Formula, Symmetry, Case, Theory, Result
Hf2TiN3 (hafnium titanium nitride), I4/mmm, (110) face, the study of adsorption in HSE06+D4 (starting from r2SCAN's structures), adsorption energy of H by HSE06+D4 -0.547 eV
CaPdCu intermetallic, Imma, (001) face, the study of adsorption in HSE06+D4 (starting from r2SCAN's structures), adsorption energy of H by HSE06+D4 -0.86 eV; adsorption energy of CO by HSE06+D4 -1.71 eV; adsorption energy of H less that of CO by HSE06+D4 0.85 eV